Computed values

formula & space group & method & computed E_g^QP (G₀W₀) [eV] \\
\hline
monoclinic Rb₂MgHfS₄ & No. 13 & G0W0 from r2SCAN & 3.69 \\
Cs3Li2GeAsP2 & C2/m & G0W0 from r2SCAN & 2.11 \\
trigonal CaBi₂O₆ & No. 162 & G0W0 from r2SCAN & 2.92 \\
orthorhombic InClF₂ & No. 63 & G0W0 from r2SCAN & 5.33 \\